According to LDA, a (1 0 1)-oriented surface of Mg2Ni (space group I4/mcm) (4.0 Å thick film) (remark: doubtful) has a density of states within about 0.2 eV of the Fermi level of 0.512 states/eV per atom. At the LDA level, the (010) surface of Ir3Rh (space group C2/m) (8.1 Å film) shows a work function of 4.71 eV. According to r²SCAN, a Ga_Si center (site 2 of 3) in C5Si3V2 (space group P3m1) (substitution level 1/12) (remark: doubtful: it includes the strain energy of another functional's geometry) has a substitution energy of 1.51 eV. At the r2SCAN+D3(BJ) level, a 2D sheet of beta-gallium selenide (space group P63/mmc) (4 layers thick) shows an electron affinity of 3.90 eV. In the lab, GaSe (phase not stated) shows an electron affinity of 3.35 eV. According to PBEsol, a (1 0 0)-oriented surface of Al4NiZn (space group I422) (12.1 Å thick film) has a mean distance to the nearest neighbour of 2.443 Å, a distance between the film's outermost nuclei of 10.61 Å and a shortest distance between two atoms of 2.369 Å. At the LDA level, ilmenite-type magnesium metastannate shows a volume of 11.0 Å³/atom. At the PBE level, a (11-20)-oriented surface of AlInS3 (space group R3c) (12.7 Å thick film) shows a calculated band gap of 1.46 eV. According to PBE, the (11-20) surface of Al4P3As (space group R3m) (3.9 Å film) has an ionization potential of 5.93 eV. At the revPBE level, the (001) surface of rock-salt TaC (space group Fm-3m) (4.4 Å film) shows a density of states within about 0.2 eV of the Fermi level of 0.355 states/eV per atom. According to LDA, Pd substituting for Ni in RuNi (space group R-3m) (1 in 16) has a density of states within about 0.4 eV of the Fermi level of 1.501 states/eV per atom. At the PBE level, Al substituting for Ge (next to 4 Ge) in Sn3Ge5 (space group R3) (1 in 20) shows a density of states within about 0.4 eV of the Fermi level of 0.363 states/eV per atom. According to r²SCAN, Sn substituting for Al (site 2 of 3) in ReAl6 (space group Cmcm) (1 in 24) (remark: doubtful: it includes the strain energy of another functional's geometry) has a substitution energy of 1.16 eV.